{"compound": "Pd_5 on bare β-Mo2N-type tetragonal W2N(001)", "system": "lowest heaped or upright form", "method": "DFT (PBEsol)", "remark": "the surface is metastable, as it has a lower form", "shortest Pd-Pd distance within the cluster [Å]": 2.54, "shortest distance to a surface N atom [Å]": 2.06, "net Bader charge on the cluster [e]": -1.30, "net Hirshfeld spin moment on the cluster [μB]": 0.0, "adhesion energy against the free cluster frozen in this shape (positive if bound) [eV]": 12.05}
{"compound": "adsorbed palladium cluster of 3 atoms on graphene", "system": "lowest flat-lying form", "method": "r²SCAN+rVV10", "shortest Pd-Pd distance within the cluster [Å]": 2.69, "shortest distance to a surface C atom [Å]": 2.13, "net Bader charge on the cluster [e]": 0.37, "net Hirshfeld spin moment on the cluster [μB]": 0.0, "adhesion energy against the free cluster frozen in this shape (positive if bound) [eV]": 2.24}
{"compound": "4-atom palladium cluster on the (110) surface of tantalum", "system": "lowest flat-lying form", "method": "r²SCAN+rVV10", "shortest Pd-Pd distance within the cluster [Å]": 2.83, "shortest distance to a surface Ta atom [Å]": 2.57, "net Bader charge on the cluster [e]": -2.85, "net Hirshfeld spin moment on the cluster [μB]": 0.0, "adhesion energy against the free cluster frozen in this shape (positive if bound) [eV]": 18.93}
{"compound": "Pd4 cluster adsorbed on the bare WC(0001) surface with W termination", "system": "lowest flat-lying form", "method": "r²SCAN+rVV10", "shortest Pd-Pd distance within the cluster [Å]": 2.87, "shortest distance to a surface W atom [Å]": 2.58, "net Bader charge on the cluster [e]": -2.03, "net Hirshfeld spin moment on the cluster [μB]": 0.0, "adhesion energy against the free cluster frozen in this shape (positive if bound) [eV]": 15.64}
{"compound": "2-atom palladium cluster supported on hydroxylated α-Al2O3(0001) bearing 15.3 bridging OH per square nanometre", "system": "lowest heaped or upright form", "method": "r²SCAN+rVV10", "shortest Pd-Pd distance within the cluster [Å]": 2.44, "shortest distance to a surface O atom [Å]": 2.22, "net Bader charge on the cluster [e]": -0.06, "net Hirshfeld spin moment on the cluster [μB]": 1.8, "adhesion energy against the free cluster frozen in this shape (positive if bound) [eV]": 1.31}